First-principles data

When a zero-bias MIM junction of FE Hf0.5Zr0.5O2(001) (Pca2_1) with W(110) on both sides (bcc W strained to fit an ordered-alloy film of 8 cation layers, sharp interfaces, single domain, P defined relative to cubic fluorite, top-electrode interface with 100% Sc substitution in the outermost cation layer and 1/2 O removed per substituent, poled away from the top electrode) is calculated with HSE06 band edges on the r²SCAN+rVV10 line-up (remark: this method missed its lab check), the Φ_n (P pointing away from the interface) is 2.82 eV, the n-type SBH (polarization into the interface) is 2.45 eV, the Φ_p (P pointing away from the interface) is 2.96 eV and the hole barrier height for polarization directed toward the interface is 3.32 eV.